{"formula": "Pna21 BiInO3(110) on Ima2 Sr2In2O5(100)", "xc": "r²SCAN+rVV10 with HSE06 band edges", "valence-band edge of BiInO3 above that of Sr2In2O5 [eV]": -0.56}